First-principles data

Q: What does DFT-PBEsol give for In4GaP5 in Imm2?
A: The lowest optical phonon frequency at Γ (imaginary shown as negative) is 55.78 cm-1.

Task: estimate the DFT-PBEsol result for MoNi in P4/mmm, #123.
Answer: lowest optical phonon frequency at Γ (imaginary shown as negative) 184.3 cm-1